Simulation summary

Crystal	Space group	System	Theory	Remark	Result
Ir3Rh3Pt2Al8	Fmm2	Fmm2 order with 71% unlike pairs	rev-vdW-DF2	-	density of states within about 0.4 eV of the Fermi energy 0.275 states/eV per atom
Pd5AuCd2	I4/mmm	-	DFT (PBEsol)	-	formation energy from the elements -0.3 eV per atom
W4Pd	Fmmm	-	SCAN	-	density of states within about 0.2 eV of the Fermi energy 0.531 states/eV per atom
MgSnPBi	I212121	-	hybrid DFT (HSE06)	-	volume 30 Å^3/atom
Mn2NiAl3	P4/mmm	-	DFT (PBEsol)	-	unit cell dimension a 2.761 Å; lattice constant c 9.715 Å; density 5.595 g/cc; average distance from each atom to its closest neighbor 2.522 Å
La2VNiO6	R-3	-	rMS-RPBEl	not the ground state	largest local spin magnetic moment μ_spin 1.596 μB
VCoGe	Pnma	(100)-plane biaxial strain: -1%	DFT (r2SCAN)	-	volume 12 Å^3/atom
Pt4Ni4Ga	I4/mmm	-	MACE-MPA-0 (machine-learned potential)	-	Voigt–Reuss–Hill shear modulus 80.77 GPa; Hill-averaged Young's modulus 215.7 GPa; stiffness matrix element C11 328.7 GPa; stiffness matrix element C12 141.3 GPa; stiffness matrix element C13 181.6 GPa; stiffness matrix element C33 296.6 GPa